Simulation summary

Compound, Symmetry, Method, Result
Na2Zr2P2O, "I4/mmm, No. 139", r2SCAN+rVV10, density ρ 3.71 g/cm³; energy above the convex hull of competing phases 196 meV/atom; cohesive energy 4.91 eV/atom; density of states at the Fermi energy 0.33 per eV per atom
ThZrSb, "I4/mmm, No. 139", linear response in PBEsol, electron-phonon coupling parameter λel-ph 0.30
NaSi2BO6, P43, GGA-PBEsol, magnetization M 0.00 Bohr magnetons per atom
NbBeB, "Pmma, No. 51", r²SCAN, E_f -0.62 eV/atom
MgZnAl2, Cmcm, GGA-PBEsol, E_f -0.03 eV/atom
Zn4SI6, "F-43m, No. 216", r2SCAN+rVV10, volume per atom 35.4 Å3/atom
SrAl2SiO6, Cmcm, r²SCAN, magnetization M 0.00 Bohr magnetons per atom
LiSr2MnH6, "P-3m1, No. 164", r2SCAN+rVV10, density ρ 3.90 g/cm³; energy above the convex hull of competing phases 26 meV/atom; cohesive energy 2.81 eV/atom